First-principles data

GdYO2 (P63/mmc), N in an interstitial position / DFT-r2SCAN / binding energy of one added N atom: 2.29 eV / volume that one added N atom takes up: 3.0 Å³ / change of the cell's net moment with one N atom added: 0.52 μB
DyPoBr (Pmmn) / DFT-HSE06 (remark: 4f levels left out) / calculated band gap: 1.41 eV
Ta2NbPt3 (Pmma), neutral Nb vacancy, Nb-rich / DFT-r2SCAN / defect formation energy: 2.27 eV
BaMo3O10 (P21/c) / DFT-HSE06 / energy of formation: -2.16 eV/atom
Cd2TeSe (R3m), element: Cd / r²SCAN, with a core hole / mean Cd 3d5/2 binding energy with a core hole: 404.69 eV / range of the Cd 3d5/2 binding energies over the sites: 0.24 eV
Ti4Zn3Ga (Pmmm) / DFT-r2SCAN / shear modulus: 68 GPa / Young's modulus: 172 GPa
Ca7Ir16VO48 (P1) / DFT-r2SCAN / shear modulus: 46 GPa / Young's modulus: 122 GPa
HfTe5 (Cmcm) / DFT-r2SCAN / energy of formation: -0.52 eV/atom
CaHfO3 (R-3) / DD-r²SCANH with spin-orbit coupling / calculated band gap: 7.93 eV
Ca3Au3In (Pnma) / DFT-PBEsol / net moment: 0.00 μB/atom
CoSnAs (P21/c) / r²SCAN+rVV10 / net moment: 0.00 μB/atom
CsDyCdTe3 (Cmcm), (041) surface / r²SCAN+rVV10 / surface energy: 0.40 J/m2